At the PBEsol on HSE06 geometries level, As replacing Al (AsAl) in alpha-Al₂O₃ (charge +1, spin 1/2, about C3 symmetry, nucleus: Al with 6 O at 1.83 to 1.98 Å, 3.53 Å from the atom with the most spin, mean of 3 alike) (remark: this charge is never the stable one; the isotropic part lacks core polarization) shows an isotropic hyperfine parameter a for ²⁷Al of 2.19 MHz and an axial part b of the aluminum-27 hyperfine interaction (A∥ = A_iso + 2b) of 0.75 MHz.
According to PBEsol on HSE06 geometries, C on Al's site in wurtzite AlN (space group P63mc) (charge +2, spin 1/2, about Cs symmetry, nucleus: Al with 4 N at 1.85 to 2.04 Å, 5.15 Å from the atom with the most spin, mean of 2 alike) (remark: the isotropic part lacks core polarization) has an isotropic hyperfine parameter a for ²⁷Al of -1.75 MHz and an axial part b of the aluminum-27 hyperfine interaction (A∥ = A_iso + 2b) of 0.23 MHz.